WMo₃S₈ [Pmm2, #25] was studied in GFN1-xTB (tight binding) (remark: doubtful: it relaxed to a cell whose proportions differ from the given one's by over 8%), where its directional harmonic mean hole mass ⟨1/mh*⟩⁻¹ equals 0.943 m₀, its Hill shear modulus equals 27.82 GPa and its Young's modulus (Voigt–Reuss–Hill average) equals 71.57 GPa.
CaMnSi [P4/nmm, #129] was studied in DFT (LDA), where its magnetic moment equals 0.62 μB per atom.
vacancy-ordered double perovskite Cs₂PtCl₆ (+1% uniaxial strain along [111]) was studied in SCAN, where its directional harmonic mean hole mass ⟨1/mh*⟩⁻¹ equals 3.535 m₀, its strain energy per atom equals 0.131 meV/atom and its uniaxial normal stress (compression negative) equals 0.257 GPa.
Within PET-OMAD-S (machine-learned potential), Sn2Ge3SiN8 [Cm] (+1% biaxial strain in the (001) plane) (remark: without LO-TO splitting) is found to have a maximum zone-center phonon frequency (no LO-TO splitting) of 845 cm⁻¹.
Zr5Ge3 [P63/mcm] was studied in DFT-PBEsol, where its near-Fermi-level density of states (DOS, window half-width ≈ 0.4 eV) equals 0.506 states/eV per atom.
Within DFT (LDA), Ba2ZrTiO6 [P4/mmm] (+4.5% uniaxial strain along [001]) (remark: doubtful) is found to have a CBM effective mass of 0.66 m₀.
Within DFT-PBE, Ni₂GaAs [Pmn2₁, #31] (-1% uniaxial strain along [010]) is found to have an atomic volume of 13.8 Å³ per atom.
AlGaO₃ [R3c, #161] was studied in DFT-PBEsol, where its static relative permittivity equals 12.6.